Within Stillinger-Weber (force field), Hg6TeS2Se3 (C2) is found to have a lowest optical phonon frequency at Γ (imaginary shown as negative) of 52.60 cm^-1.
PtPdNi4 (R-3m) was studied in EAM (force field), where its lowest optical phonon frequency at Γ (imaginary shown as negative) equals -80.28 cm^-1.